First-principles data

1. Lu$_{2}$AlSi$_{2}$ (space group Immm, No. 71), r2SCAN-optimized geometry with lattice parameters a < b < c: DFT (r2SCAN) average Fermi velocity 6.28 ×10⁵ m/s